Nb9Te16Se2 [P1, No. 1], pair in the close arrangement / DFT-r2SCAN / minimum Se–Se separation: 3.513 Å
Sn2Cd2Ag4Te7Se [P1, No. 1], pair in the close arrangement / DFT-HSE06 / minimum Se–Se separation: 4.567 Å
Zn6Hg2SeS7 [P1, No. 1], pair arrangement: intermediate / DFT-HSE06 / minimum Se–Se separation: 5.490 Å